{"formula": "GdGaO3", "sg": "C2/m", "xc": "HISS", "remark": "doubtful", "hole effective mass (harmonic mean over directions) [m₀]": 2.300}
{"formula": "Sr2SCl2", "sg": "P-3m1", "xc": "HSE06+D3(BJ)", "remark": "doubtful", "hole effective mass (harmonic mean over directions) [m₀]": 1.192}
{"formula": "Ga4AlP3As2", "sg": "R3m", "xc": "DFT (PBEsol)", "hole effective mass (harmonic mean over directions) [m₀]": 0.168, "G_Hill [GPa]": 47.55, "Young's modulus E in the Hill approximation [GPa]": 118.8, "elastic constant C11 [GPa]": 151.0, "elastic constant C12 [GPa]": 47.59}
{"formula": "Mg4HgS5", "sg": "R3m", "xc": "DFT (PBEsol)", "hole effective mass (harmonic mean over directions) [m₀]": 0.446, "G_Hill [GPa]": 17.34, "Young's modulus E in the Hill approximation [GPa]": 47.29, "elastic constant C11 [GPa]": 87.77, "elastic constant C12 [GPa]": 46.79}
{"formula": "KLi2SbS4", "sg": "I-42m", "xc": "mBEEF", "hole effective mass (harmonic mean over directions) [m₀]": 2.828}
{"formula": "MgHfIrAl", "sg": "F-43m", "xc": "BEEF-vdW", "hole effective mass (harmonic mean over directions) [m₀]": 0.637, "G_Hill [GPa]": 61.57, "Young's modulus E in the Hill approximation [GPa]": 161.7, "elastic constant C11 [GPa]": 180.6, "elastic constant C12 [GPa]": 126.1}
{"formula": "SrGeF6", "sg": "R-3m", "xc": "PBEsol+U", "hole effective mass (harmonic mean over directions) [m₀]": 2.801, "G_Hill [GPa]": 19.97, "Young's modulus E in the Hill approximation [GPa]": 54.11, "elastic constant C11 [GPa]": 79.72, "elastic constant C12 [GPa]": 57.45}
{"formula": "InGaAlP3", "sg": "Imm2", "xc": "r2SCAN meta-GGA", "hole effective mass (harmonic mean over directions) [m₀]": 0.268}